Simulation summary

LDA predicts that beta-trisilicon tetranitride (initialized in the P63 phase) has an energy relative to the P63/m structure of 0.00 meV/atom.

WC gives gamma-trigermanium tetranitride (remark: doubtful: it includes the strain energy of another functional's geometry) an energy relative to the P63/m structure of 53.00 meV/atom.

GGA-PBE gives γ-tritin tetranitride an energy relative to the P63/m structure of -100.8 meV/atom.